Within HSE06 on r2SCAN geometries, an In atom (bonded to 5 O; to 6 O without the defect; 2.60 Å from the defect) at interstitial H (charge -1; as H on metal; nearest metals Zn at 1.7 Å, In at 1.9 Å, In at 2.6 Å, Zn at 2.7 Å and In at 3.0 Å) in amorphous indium gallium zinc oxide with an atomic ratio of In:Ga:Zn = 2:1:1 (remark: such values missed their lab check, which had only other elements; a learned potential made the glass; usually not the lowest form at this charge) is found to have a ¹¹⁵In NQCC (C_Q) of -272 MHz.

An interstitial lithium atom (Li_i) in β-Si3N4 (defect charge of +1) was studied in hybrid DFT (HSE06), where its interatomic separation r(Li-N) for the 6 N atoms closest to Li equals 2.44 Å.